When SiH2OC(CH3)(CHC(CH3)(O))(a) → SiHOC(CH3)(CHC(CH3)(O))(a) + H(a) on molybdenum(110) is calculated with harmonic transition-state theory on RPBE//rev-vdW-DF2, the log10 of the forward rate constant in s⁻¹ (200 °C) is 12.3, the log10 of the forward rate constant in s⁻¹ (300 °C) is 12.5, the log10 of the forward rate constant in s⁻¹ (400 °C) is 12.6 and the log10 of the backward rate constant in s⁻¹ (300 °C, per site at unit coverages) is 10.2.
When the reaction Ru(cymene)(chd)* + O* → Ru(cyclo[C(CH(CH2)(CH3))CHCHC(CH3)CHCH])(chd)* + OH* on Ru(10-15) precovered with 5.9 O per nm² (1.69 nm² cell, chd: 1,3-cyclohexadiene, cymene: p-cymene) is calculated with harmonic transition-state theory on optB88-vdW//rev-vdW-DF2 (remark: the same calculation in rev-vdW-DF2 missed its lab check on clean surfaces' barriers; the layer rearranges into a higher form than its reference, and a lower one may exist; an adsorbed state may be short-lived; it may split as it lands; the search may have missed a lower arrangement of the layer; may be too fast, as any rise to the separated fragments isn't counted), the log10 of the forward rate constant in s⁻¹ (200 °C, per site at unit coverages) is -1.2, the log10 of the forward rate constant in s⁻¹ (300 °C, per site at unit coverages) is 1.1 and the log10 of the forward rate constant in s⁻¹ (400 °C, per site at unit coverages) is 2.8.